Compound, Space group, Case, Method, Remark, Result
Nb₆TaMo₄Ti, Immm, -, r2SCAN, -, calculated band gap 0.0 eV
Ta5Mo4, I4/mmm, "(101) surface, 12.1 Å film", HSE12, doubtful: it includes the strain energy of another functional's geometry, surface energy 3.3 J/m²